Calculated properties

Calculations on SiO2 (space group P6222) (+1% uniaxial strain along [0001], other dimensions held) with PBE+D3 yield an energy relative to the unstrained cell of 0.823 meV/atom and a uniaxial stress, positive in tension of 1.906 GPa. Calculations on monoclinic ordered Ge$_{0.25}$Si$_{0.75}$ (space group Cm, monoclinic) (ε_[001] = -1%, uniaxial) with MACE-MPA-0 (machine-learned potential) yield an energy relative to the unstrained cell of 0.658 meV/atom and a uniaxial stress, positive in tension of -0.922 GPa. Calculations on akimotoite (magnesium metasilicate) (space group R$\bar{3}$, rhombohedral) (biaxial ε$_{∥}$ = +3%, (0001) plane) with rigid-ion Morse (force field) yield an energy relative to the unstrained cell of 22.02 meV/atom and a mean in-plane stress, positive in tension of 11.61 GPa. With PET-OMat-S (machine-learned potential), we obtain for monoclinic ZnP$_{2}$O$_{6}$ (zinc metaphosphate) (space group Cc, monoclinic) (ε_[010] = +0.5%, uniaxial) an energy relative to the unstrained cell of 0.079 meV/atom and a uniaxial stress, positive in tension of 0.348 GPa. Calculations on A-lanthanum oxide ((0001) biaxial strain, ε$_{∥}$ = +2.25%, ε$_{⊥}$ = 0) with PBE+D3(BJ) yield an energy relative to the unstrained cell of 16.27 meV/atom and a mean in-plane stress, positive in tension of 6.616 GPa. With PBEsol, we obtain for trigonal ordered Sn$_{0.2}$Si$_{0.8}$C (space group P3m1, trigonal) (+2% [0001] uniaxial strain, lateral dimensions fixed) an energy relative to the unstrained cell of 6.655 meV/atom and a uniaxial stress, positive in tension of 9.301 GPa. Calculations on cubic Cu$_{2}$O (cuprous oxide) (space group Pn$\bar{3}$m, cubic) (ε_[111] = +1.5%, uniaxial) with MACE-MPA-0+D3(BJ) (machine-learned potential) yield an energy relative to the unstrained cell of 0.073 meV/atom and a uniaxial stress, positive in tension of 0.108 GPa. Calculations on monoclinic Al2 P1 Sb1 Zr4 (space group Pm, monoclinic) (biaxial ε$_{∥}$ = +1.5%, (001) plane) with MACE-MPA-0 (machine-learned potential) yield an energy relative to the unstrained cell of 4.875 meV/atom and a mean in-plane stress, positive in tension of 2.634 GPa. With GFN1-xTB (tight binding), we obtain for a two-dimensional (2D) nanosheet of PbSe (lead selenide) (strained -2% along both in-plane axes) an energy relative to the unstrained cell of 10.57 meV/atom and a mean in-plane stress, positive in tension of -2.072 N/m. With r2SCAN, we obtain for Ruddlesden-Popper strontium orthotitanate (ε_[100] = -1%, uniaxial) an energy relative to the unstrained cell of 1.099 meV/atom and a uniaxial stress, positive in tension of -2.389 GPa. Calculations on sinoite (disilicon dinitride oxide) ((001) biaxial strain, ε$_{∥}$ = +3%, ε$_{⊥}$ = 0) with MACE-MPA-0 (machine-learned potential) yield an energy relative to the unstrained cell of 25.54 meV/atom and a mean in-plane stress, positive in tension of 11.01 GPa. Calculations on monoclinic O8 Sc1 Ta2 Y1 (space group P2, monoclinic) ((010) biaxial strain, ε$_{∥}$ = +1.5%, ε$_{⊥}$ = 0) with PET-OMat-S (machine-learned potential) yield an energy relative to the unstrained cell of 6.861 meV/atom and a mean in-plane stress, positive in tension of 5.685 GPa. Calculations on monoclinic Ta1 W7 (space group P2/m, monoclinic) (ε_[001] = -1.5%, uniaxial) with PET-OMat-S (machine-learned potential) yield an energy relative to the unstrained cell of 3.919 meV/atom and a uniaxial stress, positive in tension of -5.153 GPa. Calculations on trigonal ordered HgS$_{0.5}$Se$_{0.5}$ (space group P3m1, trigonal) (ε_[0001] = +1.5%, uniaxial) with LDA yield an energy relative to the unstrained cell of 1.188 meV/atom and a uniaxial stress, positive in tension of 1.013 GPa. Calculations on CuPt-ordered GaAlAs2 (space group R3m) (+3.6% biaxial strain in the (0001) plane, other dimensions held) with SCAN yield an energy relative to the unstrained cell of 31.93 meV/atom and a mean in-plane stress, positive in tension of 5.781 GPa. Calculations on trigonal ordered Hg$_{0.5}$Zn$_{0.5}$S (space group P3m1, trigonal) ((11$\bar{2}$0) biaxial strain, ε$_{∥}$ = +3%, ε$_{⊥}$ = 0) with Stillinger-Weber (force field) yield an energy relative to the unstrained cell of 20.57 meV/atom and a mean in-plane stress, positive in tension of 4.478 GPa. Calculations on monoclinic MgGeO$_{3}$ (magnesium metagermanate) (space group Cm, monoclinic) (+1.5% shear, axes [010] and [100]) with SevenNet-0 (machine-learned potential) yield an energy relative to the unstrained cell of 0.470 meV/atom and a shear stress of 0.891 GPa. Calculations on a two-dimensional (2D) nanosheet of In1 Sb1 Te3 (strained +3.2% along both in-plane axes) with PBE+D3(BJ) yield an energy relative to the unstrained cell of 13.03 meV/atom and a mean in-plane stress, positive in tension of 2.126 N/m. Calculations on Al4P2AsSb (space group Cm) (-3% uniaxial strain along [010]) with PET-OMAD-S (machine-learned potential) yield an energy relative to the unstrained cell of 5.653 meV/atom and a uniaxial stress, positive in tension of -2.596 GPa. Calculations on B2CS (space group R3m) (+2.4% biaxial strain in the (11-20) plane) with PBEsol yield an energy relative to the unstrained cell of 11.01 meV/atom and a mean in-plane stress, positive in tension of 7.867 GPa. Calculations on CsGaS$_{2}$-mC16 (biaxial ε$_{∥}$ = -2.4%, (001) plane) with RPBE yield an energy relative to the unstrained cell of 2.467 meV/atom and a mean in-plane stress, positive in tension of -0.481 GPa. With WC, we obtain for rhombohedral Hg2 S6 Se1 Zn5 (space group R3m, rhombohedral) (biaxial ε$_{∥}$ = -0.75%, (0001) plane) an energy relative to the unstrained cell of 0.867 meV/atom and a mean in-plane stress, positive in tension of -0.884 GPa. Calculations on tetragonal Ga4 La1 Pt4 Y1 (space group P4mm, tetragonal) ((001) biaxial strain, ε$_{∥}$ = +2%, ε$_{⊥}$ = 0) with PBE (remark: doubtful: it includes the strain energy of another functional's geometry) yield an energy relative to the unstrained cell of -18.28 meV/atom. Calculations on trigonal N2 Pb1 Si1 (space group P3m1, trigonal) (biaxial ε$_{∥}$ = +0.5%, (0001) plane) with MACE-MPA-0+D3(BJ) (machine-learned potential) yield an energy relative to the unstrained cell of 0.632 meV/atom and a mean in-plane stress, positive in tension of 1.261 GPa.